Simulation summary

amorphous HfO2 with 6.7 OH per nm², reaction O-H* + HfI4 → O-HfI3* + HI at a full inhibitor layer of (dimethylamino)trimethylsilane (bound by SiMe3(NMe2) + H* → SiC3H9* + C2H7N; 2.5 per nm²), 1.19 nm² cell, gas at 10 Pa
functional: transition-state theory on rev-vdW-DF2//r²SCAN+rVV10
remark: not checked against measurements; one patch of a glass that a learned potential made; with estimated vibrations
E_a(from adsorbed state, 250 °C) in the Arrhenius rate law: 1.38 eV
log10 of the reverse rate constant in s⁻¹ at 250 °C: -0.5
activation energy from the local Arrhenius slope for gaseous product desorption at 250 °C: 0.34 eV
log10 of the desorption rate constant of the gaseous product in s⁻¹ at 250 °C: 12.2
log10 of the reactive uptake coefficient at 250 °C: -13.2

bare TiN(100), reaction C6H4N3* + H2 → benzotriazole + H* at a full inhibitor layer of benzotriazole (bound by benzotriazole → C6H4N3* + ½ H2; 5.0 per nm²), 1.78 nm² cell, gas at 10 Pa
functional: transition-state theory on optB88-vdW//r²SCAN+rVV10
remark: r2SCAN+rVV10 missed its lab check on layers' densities and losses
E_a(from adsorbed state, 250 °C) in the Arrhenius rate law: 0.49 eV
log k (base 10, k in s⁻¹) for the surface reaction from the adsorbed state at 250 °C: 7.3
log10 of the reverse rate constant in s⁻¹ at 250 °C: 9.4
activation energy from the local Arrhenius slope for gaseous product desorption at 250 °C: 1.88 eV
log10 of the desorption rate constant of the gaseous product in s⁻¹ at 250 °C: 1.0
log10 of the reactive uptake coefficient at 250 °C: -15.5

amorphous SiO2 with 4.1×10¹⁴ OH/cm², reaction O-H* + HfCl4 → O-HfCl3* + HCl at a full inhibitor layer of (dimethylamino)dimethyl(octyl)silane (bound by SiMe2(nOct)(NMe2) + H* → SiC10H23* + C2H7N; 2.8 per nm²), 1.45 nm² supercell, gas pressure 10 Pa
functional: transition-state theory on HSE06-D3(BJ)//r²SCAN+rVV10
remark: not checked against measurements; one patch of a glass that a learned potential made; the slab has a lower form; with estimated vibrations
E_a(from adsorbed state, 250 °C) in the Arrhenius rate law: 2.25 eV
log k (base 10, k in s⁻¹) for the surface reaction from the adsorbed state at 250 °C: -10.1
log10 of the reverse rate constant in s⁻¹ at 250 °C: 11.9
log10 of the reactive uptake coefficient at 250 °C: -20.1